r2SCAN with half a core hole predicts that an O atom (neighbours Ga at 1.90 Å (which has 4 O), Zn at 2.04 Å (4 O), Zn at 2.19 Å (4 O), In at 2.21 Å (5 O); 2.19 Å from the defect) at an O vacancy (charge 0; the missing O was bonded to 3 In and 1 Zn; nearest metals In at 2.2 Å, In at 2.3 Å, Zn at 2.4 Å, Zn at 3.2 Å and Zn at 3.2 Å) in amorphous indium gallium zinc oxide with an atomic ratio of In:Ga:Zn = 2:1:3 (1 eV broadening, energies calibrated against the measured ZnO peak) (remark: such values missed their lab check; a learned potential made the glass; it may ionize in a larger cell; includes a lasting rearrangement of the glass) has an oxygen K-edge photoabsorption onset (defined by σ reaching 0.25 Mb) of 531.95 eV, an absorption-weighted mean photon energy ⟨E⟩ at the O K edge from 528 to 548 eV of 538.53 eV, an oxygen K-edge absorption peak energy (1st of 2 peaks) of 535.2 eV and an O K-edge XAS peak position (peak 2 of 2) of 546.3 eV.
r2SCAN with a full core hole predicts that an O atom (of a hydroxyl; neighbours Zn at 1.96 Å (which has 5 O), Zn at 2.11 Å (5 O), In at 2.26 Å (5 O); H at 0.974 Å; 0.97 Å from the defect) at interstitial H (charge +1; as a hydroxyl; nearest metals Zn at 2.3 Å, Zn at 2.4 Å, In at 2.5 Å, Ga at 2.7 Å and Ga at 3.4 Å) in amorphous InGaZnO4 of low density (5.53 g/cm³) (1 eV broadening, energy scale calibrated to ZnO's measured peak) (remark: such values missed their lab check; a learned potential made the glass) has an oxygen K-edge photoabsorption onset (defined by σ reaching 0.25 Mb) of 533.81 eV, an absorption-weighted mean photon energy ⟨E⟩ at the O K edge from 528 to 548 eV of 539.35 eV, an oxygen K-edge absorption peak energy (1st of 2 peaks) of 536.8 eV and an O K-edge XAS peak position (peak 2 of 2) of 539.4 eV.
r2SCAN with a full core hole predicts that an O atom (of a hydroxyl; neighbours Ga at 1.89 Å (which has 4 O), Zn at 2.03 Å (4 O); H at 0.999 Å; 1.0 Å from the defect) at interstitial H (charge +1; as a hydroxyl; nearest metals Ga at 2.4 Å, Zn at 2.4 Å, Zn at 2.5 Å, Zn at 2.9 Å and Zn at 3.0 Å) in amorphous Ga-Zn-O with Ga:Zn = 1:2 (1 eV broadening, energies calibrated against the measured ZnO peak) (remark: such values missed their lab check; a learned potential made the glass; includes a lasting rearrangement of the glass) has an oxygen K-edge photoabsorption onset (defined by σ reaching 0.25 Mb) of 533.42 eV, an absorption-weighted mean photon energy ⟨E⟩ at the O K edge from 528 to 548 eV of 539.57 eV and a position of the only O K-edge absorption peak of 539.4 eV.
r2SCAN with a full core hole gives an O atom (neighbours Ga at 1.87 Å (which has 4 O), Zn at 1.93 Å (4 O), Zn at 2.00 Å (5 O), In at 2.38 Å (5 O)) in amorphous In-Ga-Zn oxide (In:Ga:Zn = 2:3:1) (defect-free, quenched sample 4, 1 eV broadening, energy scale calibrated to ZnO's measured peak) (remark: such values missed their lab check; a learned potential made the glass) an oxygen K-edge photoabsorption onset (defined by σ reaching 0.25 Mb) of 532.64 eV, an absorption-weighted mean photon energy ⟨E⟩ at the O K edge from 528 to 548 eV of 538.62 eV, an oxygen K-edge absorption peak energy (1st of 3 peaks) of 536.0 eV, an O K-edge XAS peak position (peak 2 of 3) of 543.6 eV and a hν at O K-edge XAS peak 3 of 3 of 545.7 eV.
r2SCAN with half a core hole predicts that the mean spectrum of 8 random O atoms in amorphous In-Ga-O with In:Ga = 1:1 (undefected host, quenched structure no. 5, broadening width 1 eV, energies corrected to reproduce the experimental peak in ZnO) (remark: such values missed their lab check; a learned potential made the glass) has an oxygen K-edge photoabsorption onset (defined by σ reaching 0.25 Mb) of 531.78 eV, an absorption-weighted mean photon energy ⟨E⟩ at the O K edge from 528 to 548 eV of 538.78 eV, an oxygen K-edge absorption peak energy (1st of 2 peaks) of 535.7 eV and an O K-edge XAS peak position (peak 2 of 2) of 538.4 eV.
r2SCAN with a full core hole predicts that an O atom (neighbours Ga at 1.85 Å (which has 4 O), Zn at 1.91 Å (4 O), Zn at 1.93 Å (4 O)) in amorphous Ga-Zn-O with Ga:Zn = 1:5 (undefected host, quenched structure no. 2, broadening width 1 eV, energies corrected to reproduce the experimental peak in ZnO) (remark: such values missed their lab check; a learned potential made the glass) has an oxygen K-edge photoabsorption onset (defined by σ reaching 0.25 Mb) of 532.28 eV, an absorption-weighted mean photon energy ⟨E⟩ at the O K edge from 528 to 548 eV of 538.86 eV, an oxygen K-edge absorption peak energy (1st of 3 peaks) of 533.9 eV, an O K-edge XAS peak position (peak 2 of 3) of 537.1 eV and a hν at O K-edge XAS peak 3 of 3 of 545.0 eV.
r2SCAN with a full core hole gives an O atom (neighbours Ga at 1.84 Å (which has 4 O), Ga at 1.93 Å (5 O), Zn at 1.97 Å (4 O)) in amorphous Ga-Zn-O with Ga:Zn = 5:1 (undefected host, quenched structure no. 4, broadening width 1 eV, energies corrected to reproduce the experimental peak in ZnO) (remark: such values missed their lab check; a learned potential made the glass) an oxygen K-edge photoabsorption onset (defined by σ reaching 0.25 Mb) of 532.56 eV, an absorption-weighted mean photon energy ⟨E⟩ at the O K edge from 528 to 548 eV of 538.67 eV, an oxygen K-edge absorption peak energy (1st of 5 peaks) of 534.1 eV, an O K-edge XAS peak position (peak 2 of 5) of 535.8 eV, a hν at O K-edge XAS peak 3 of 5 of 538.4 eV and a location of the 4th of 5 maxima in the O K-edge absorption cross-section of 541.4 eV.
r2SCAN with half a core hole gives an O atom (neighbours Ga at 1.83 Å (which has 4 O), Ga at 1.87 Å (5 O), Zn at 1.95 Å (4 O)) in amorphous Ga-Zn-O with Ga:Zn = 2:1 (undefected host, quenched structure no. 1, broadening width 1 eV, energies corrected to reproduce the experimental peak in ZnO) (remark: such values missed their lab check; a learned potential made the glass) an oxygen K-edge photoabsorption onset (defined by σ reaching 0.25 Mb) of 532.80 eV, an absorption-weighted mean photon energy ⟨E⟩ at the O K edge from 528 to 548 eV of 539.02 eV, an oxygen K-edge absorption peak energy (1st of 2 peaks) of 537.1 eV and an O K-edge XAS peak position (peak 2 of 2) of 539.7 eV.